Simulation summary

formula, functional, remark, result
Fddd InOF(101) on F-43m AlSb(110), r²SCAN+rVV10, -, work of separation per unit area 1.52 J m-2; shortest distance across the interface 1.75 Å; interface dipole (ID) 0.11 eV
P63/mmc Cd(0001) covered by Cmcm HfGe2(010), r²SCAN+rVV10, -, work of separation per unit area 1.63 J m-2; shortest distance across the interface 2.87 Å; work function of HfGe2 minus that of Cd 0.07 eV
P-3m1 SrMg2Bi2(0001) covered by P63/mmc NbSe2(0001), r²SCAN+rVV10, this method failed a lab check: work of separation, work of separation per unit area 0.78 J m-2
Pb(001) on LiNbO3(11−20) (lithium niobate structure), r²SCAN+rVV10, this method failed a lab check: a work of adhesion's change between two substrates, "interface separation energy 0.37 J m-2; min(W_sep, 2γ_metal) 0.37 J m-2; contact angle θ 102 °"
P63/mmc Cr2AlC(0001) covered by P6/mmm ThIr5(10-10), r²SCAN+rVV10, -, work of separation per unit area 4.80 J m-2; shortest distance across the interface 2.22 Å; work function of ThIr5 minus that of Cr2AlC 0.88 eV
Fd-3m PrPt2(110) covered by Pm-3m HoMg(110), r²SCAN+rVV10, -, work of separation per unit area 3.23 J m-2; shortest distance across the interface 2.58 Å; work function of HoMg minus that of PrPt2 0.09 eV
P4/nmm ZrS(001) covered by P42/n Nb3Si(100), r²SCAN+rVV10, -, work of separation per unit area 2.13 J m-2; shortest distance across the interface 2.46 Å; work function of Nb3Si minus that of ZrS 0.31 eV
R-3 TiNb3O6(11-20) covered by I41/a CaMoO4(101), r²SCAN+rVV10, -, work of separation per unit area 0.70 J m-2; shortest distance across the interface 2.18 Å; interface dipole (ID) -0.70 eV
P-6m2 TaN(11-20) covered by Cmcm Pd3Te2(110), r²SCAN+rVV10, -, work of separation per unit area 2.97 J m-2; shortest distance across the interface 2.09 Å; work function of Pd3Te2 minus that of TaN 0.26 eV
I4/mmm Bi2O2Te(112) covered by Pnma CaH2(001), r²SCAN+rVV10, -, work of separation per unit area 1.11 J m-2; shortest distance across the interface 2.13 Å; interface dipole (ID) -1.07 eV
interface between Ti(0001) and C49-structured HfSi2(101), r²SCAN+rVV10, this method failed its lab check, "interface separation energy 4.42 J m-2; min(W_sep, 2γ_metal) 4.42 J m-2; contact angle θ 33 °"
Pbcn Mo2C(111) on R-3m As(0001), r²SCAN+rVV10, -, work of separation per unit area 2.42 J m-2; shortest distance across the interface 2.47 Å; work function of Mo2C minus that of As -0.28 eV